Simulation summary

harmonic transition-state theory on optB88-vdW//rev-vdW-DF2 run on the reaction BH2OC(CF3)(CHC(CF3)(O))* → BHOC(CF3)(CHC(CF3)(O))* + H* on Rh(211) (remark: the same calculation in rev-vdW-DF2 missed its lab check on barriers; a lower, chelated state may have been missed) finished: base-10 logarithm of the forward reaction rate constant in s⁻¹ at 200 °C = 11.0, base-10 logarithm of the forward reaction rate constant in s⁻¹ at 300 °C = 11.5, base-10 logarithm of the forward reaction rate constant in s⁻¹ at 400 °C = 11.8
harmonic transition-state theory on r2SCAN+rVV10//rev-vdW-DF2 run on the reaction Ru(Me-amd)2(CO)2* → Ru(CH3NC(CH3)NCH2)(Me-amd)(CO)2* + H* on Ru(0001), Me-amd: N,N'-dimethylacetamidinate (remark: the same calculation in rev-vdW-DF2 missed its lab check on barriers) finished: base-10 logarithm of the forward reaction rate constant in s⁻¹ at 200 °C = 9.4, base-10 logarithm of the forward reaction rate constant in s⁻¹ at 300 °C = 10.1, base-10 logarithm of the forward reaction rate constant in s⁻¹ at 400 °C = 10.6, log10(k_rev/s⁻¹) at 300 °C, per site at unit coverages = 5.1
harmonic transition-state theory on r2SCAN+rVV10//rev-vdW-DF2 run on reaction SiH2I2* → SiHI2* + H* on Si-terminated C54-TiSi2(111) precovered with 3.9 (Cp) per nm², slab area 1.82 × 10⁻¹⁴ cm² per cell (remark: the same calculation in rev-vdW-DF2 missed its lab check on clean surfaces' barriers; an adsorbed state may be short-lived; it may split as it lands; the layer has a lower arrangement that the search missed; the layer rearranges into a higher form than its reference, and a lower one may exist; only an estimate, as no saddle converged) finished: base-10 logarithm of the forward reaction rate constant in s⁻¹ at 200 °C = 0.3, base-10 logarithm of the forward reaction rate constant in s⁻¹ at 300 °C = 2.4, base-10 logarithm of the forward reaction rate constant in s⁻¹ at 400 °C = 3.8
harmonic transition-state theory on optB88-vdW//rev-vdW-DF2 run on the reaction MoO2(acac)2* → MoO2(acac)* + acac* on Mo(110) precovered with 5.7 CH3 per nm², 1.75 nm² cell, acac: acetylacetonate (remark: the same calculation in rev-vdW-DF2 missed its lab check on clean surfaces' barriers; only an estimate, as no saddle converged; may be too fast, as any rise to the separated fragments isn't counted) finished: base-10 logarithm of the forward reaction rate constant in s⁻¹ at 200 °C = -4.8, base-10 logarithm of the forward reaction rate constant in s⁻¹ at 300 °C = -1.5, base-10 logarithm of the forward reaction rate constant in s⁻¹ at 400 °C = 0.7, decadic logarithm of the reactive sticking coefficient at 300 °C in the absence of blocking by the layer = 0.0
harmonic transition-state theory on rev-vdW-DF2 run on reaction Ir(EtCp)(CO)2* → Ir(EtCp)(CO)* + CO* on Ir(111) (remark: this method missed its lab check on barriers; an adsorbate's ring lies on the surface, and has nearly left its metal) finished: base-10 logarithm of the forward reaction rate constant in s⁻¹ at 200 °C = 10.5, base-10 logarithm of the forward reaction rate constant in s⁻¹ at 300 °C = 10.9, base-10 logarithm of the forward reaction rate constant in s⁻¹ at 400 °C = 11.3
harmonic transition-state theory on optB88-vdW//rev-vdW-DF2 run on AlH3F(a) → AlH2F(a) + H(a) on RuAl(110)-Al/Ru (remark: the same calculation in rev-vdW-DF2 missed its lab check on barriers; the barrier may be too low, as DFT didn't follow the whole path) finished: base-10 logarithm of the forward reaction rate constant in s⁻¹ at 200 °C = 12.6, base-10 logarithm of the forward reaction rate constant in s⁻¹ at 300 °C = 12.8, base-10 logarithm of the forward reaction rate constant in s⁻¹ at 400 °C = 12.8, log10(k_rev/s⁻¹) at 300 °C, per site at unit coverages = 4.6